Calculated properties

- lanthanum ruthenium germanide LaRu2Ge2 in I4/mmm, No. 139: PBEsol ρ(300 K) 18 uOhm cm
- RuGaAl intermetallic in P4/mmm, No. 123: PBEsol ρ(300 K) 49 uOhm cm
- Sc2CCl in P6_3/mmc, No. 194: PBEsol ρ(300 K) 28 uOhm cm
- cuprostibite (Cu2Sb): PBEsol ρ(300 K) 9 uOhm cm
- CaZn2 intermetallic in Imma, No. 74: r2SCAN ρ(300 K) 21 uOhm cm
- copper telluride CuTe in R-3m, No. 166: r2SCAN ρ(300 K) 27 uOhm cm
- Ti2Tc intermetallic in I4/mmm, No. 139: r2SCAN ρ(300 K) 49 uOhm cm
- ytterbium palladium germanide YbPd2Ge2 in I4/mmm, No. 139: r2SCAN ρ(300 K) 27 uOhm cm
- LiPtAuIn4 in P4/mmm: PBEsol ρ(300 K) 9 uOhm cm
- PtAu in P4/mmm: r2SCAN ρ(300 K) 5 uOhm cm [measured: Au0.5Pt0.5 (alloy): resistivity 43.5 μΩ cm (quenched single-phase solid solution, approximate maximum near 50% Au)]
- V2SnC MAX phase: r2SCAN ρ(300 K) 25 uOhm cm
- copper beryllium selenide CuBeSe2 in P-4m2, No. 115: PBEsol ρ(300 K) 34 uOhm cm
- ZrCuSiAs in P4/nmm, No. 129: PBEsol ρ(300 K) 18 uOhm cm
- LaInBi2 intermetallic in Cmcm, No. 63: PBEsol ρ(300 K) 32 uOhm cm
- Nb3Os in P4/mmm: r2SCAN ρ(300 K) 7 uOhm cm
- scandium zirconium nitride Sc2ZrN3 in P4/nmm, No. 129: r2SCAN ρ(300 K) 20 uOhm cm
- r-TiAl2: r2SCAN ρ(300 K) 17 uOhm cm
- kravtsovite (PdAg2S): PBEsol ρ(300 K) 41 uOhm cm
- ThGeS in I4/mmm, No. 139: PBEsol ρ(300 K) 20 uOhm cm
- yttrium selenide YSe in R3m, No. 160: r2SCAN ρ(300 K) 60 uOhm cm
- ThPdAl intermetallic in P-62m, No. 189: r2SCAN ρ(300 K) 47 uOhm cm
- niobium gallium germanide NbGaGe in Fdd2, No. 43: r2SCAN ρ(300 K) 21 uOhm cm
- titanium tin carbide Ti3SnC2 in R3m, No. 160: PBEsol ρ(300 K) 11 uOhm cm
- potassium cadmium tin arsenide K2Cd2SnAs in P4mm, No. 99: r2SCAN ρ(300 K) 32 uOhm cm